rutile SnO2 (P42/mnm, tetragonal), substitutional rhodium impurity at the tin site; DFT (r2SCAN); Rh–O nearest-neighbour bond length for charge +1: 1.96 Å; off-center displacement of Rh (charge state +1): 0.00 Å; Rh–O nearest-neighbour bond length for charge 0: 1.98 Å; off-center displacement of Rh (charge state 0): 0.00 Å; Rh–O nearest-neighbour bond length for charge -1: 2.04 Å; off-center displacement of Rh (charge state -1): 0.00 Å